InGaZnO$_4$ (amorphous, low density, 5.53 g/cm³), Ga atom (bonded to 4 O; 2.90 Å from the defect) at interstitial H (charge -1; as a hydroxyl; nearest metals Zn at 2.4 Å, In at 2.5 Å, In at 2.5 Å, In at 2.6 Å and Ga at 2.9 Å)
functional: LAK on r2SCAN geometries
remark: such values missed their lab check; a learned potential made the glass; it may ionize in a larger cell; metals trap two of the electrons, and in HSE06 such forms are almost never as stable as charge +1
⁷¹Ga C_Q: -26.3 MHz